{"compound": "L12 Pd3Fe (111)", "system": "thickness t = 4.4 Å", "method": "DFT (PBE)", "largest on-site spin moment [Bohr magnetons]": 3.407}
{"compound": "calcite-type VBO3", "space_group": "R-3c", "method": "DFT (PBE)", "remark": "doubtful", "largest on-site spin moment [Bohr magnetons]": 1.918}
{"compound": "α-MnSO4", "method": "DFT (PBEsol)", "largest on-site spin moment [Bohr magnetons]": 4.093, "experimental value": "ordered moment = 4.8 μB (orthorhombic, for Mn, 4.2 K)"}
{"compound": "Cr2I3Br3", "system": "sheet", "method": "DFT (PBE)", "largest on-site spin moment [Bohr magnetons]": 2.816}
{"compound": "WS2", "system": "vanadium-on-W substitution in a sheet, sublattice concentration 1/12", "method": "r2SCAN meta-GGA", "largest on-site spin moment [Bohr magnetons]": 0.464}
{"compound": "TiBrCl", "space_group": "P4/nmm", "system": "(100) surface, 4.6 Å film", "method": "DFT (PBE)", "largest on-site spin moment [Bohr magnetons]": 1.655}
{"compound": "Cr3AlO4Cl4", "space_group": "Amm2", "system": "sheet, 2 layers", "method": "r2SCAN meta-GGA", "largest on-site spin moment [Bohr magnetons]": 2.911}
{"compound": "ferrotapiolite (FeTa2O6)", "method": "HSE06 hybrid DFT", "largest on-site spin moment [Bohr magnetons]": 3.695, "experimental value": "ordered moment = 4.08 μB (for Fe)"}
{"compound": "PbMnCl2I2", "space_group": "P2/m", "system": "2D sheet, 2 layers thick", "method": "LDA (VWN)+U", "largest on-site spin moment [Bohr magnetons]": 4.609}
{"compound": "AlSb", "space_group": "P3m1", "system": "Pb substituting for Al, 1 in 18", "method": "HSE06 hybrid DFT", "largest on-site spin moment [Bohr magnetons]": 0.098}
{"compound": "K4BePAs", "space_group": "R3m", "system": "neutral antisite P on the Be sublattice, 28 atoms per supercell", "method": "PBE+D3", "largest on-site spin moment [Bohr magnetons]": 0.365}
{"compound": "CdSnO3", "space_group": "R32", "system": "In-on-Sn substitution, sublattice concentration 1/6", "method": "DFT (PBE)", "largest on-site spin moment [Bohr magnetons]": 0.102}
{"compound": "Li2VAlO4", "space_group": "P2/m", "method": "PBE+U", "largest on-site spin moment [Bohr magnetons]": 1.831}
{"compound": "Mn3O4", "space_group": "I41/amd", "method": "r²SCAN+rVV10", "largest on-site spin moment [Bohr magnetons]": 4.279, "experimental value": "ordered moment = 3.78 μB (hausmannite, for Mn, 29 K, tetrahedral A site)"}
{"compound": "HfSe2", "system": "neutral Se monovacancy in a sheet, 36 atoms per supercell", "method": "DFT-LDA", "largest on-site spin moment [Bohr magnetons]": 0.006}
{"compound": "GeSi11", "space_group": "Cm", "system": "neutral Si monovacancy (site 9 of 11), 36 atoms per supercell", "method": "HSE06 hybrid DFT", "largest on-site spin moment [Bohr magnetons]": 0.202}